r²SCAN+rVV10 gives LiCdAlF6 (space group P312) a bulk modulus of 33 GPa.
r2SCAN meta-GGA gives colquiriite-type LiCaCrF6 a theoretical band gap after complete Li removal of 0.69 eV.
HSE06 hybrid DFT predicts that Fr3Sb2Cl9 (space group #160) has a theoretical band gap of 3.47 eV.
r²SCAN+rVV10 gives RaThF6 (space group #166) a volume of 17.8 Å^3/atom.
r2SCAN meta-GGA gives Rb2NaBiF6 (space group Fm-3m) a Bi s character of the valence band edge of 24 %.
r2SCAN meta-GGA predicts that TaNF (space group #139) has a theoretical density of 8.78 g/cm3, an energy above the lowest-energy combination of other phases of 104 meV per atom, a cohesive energy Ec of 6.62 eV atom⁻¹ and a total density of states (TDOS) at EF of 0.39 per eV per atom.
r2SCAN meta-GGA gives V2NH (space group #141) a volume of 8.0 Å^3/atom.
HSE06 hybrid DFT predicts that Cd2B2O5 (space group P-1) has a theoretical minimum direct energy gap of 4.43 eV.